## amorphous SiO2 bearing 4.1 OH groups per square nanometer, C atom (in a molecule with no bond to the surface; bonded to 3 H and Si; one of 3 alike) of intact adsorbed SiMe3(OMe), coverage 0.69 × 10¹⁴ cm⁻²
r²SCAN+rVV10 results
remark: one small patch, and a learned potential made the glass; the surface is metastable, as it has a lower form
carbon–hydrogen bond length: 1.09 Å
carbon–silicon bond length: 1.86 Å
vertical distance above the highest heavy atom of the adsorbate-free surface: 1.3 Å